Simulation summary

CaSbS2Br (C2/m) was studied in HSE06+D3(BJ), where its calculated smallest direct gap equals 2.392 eV.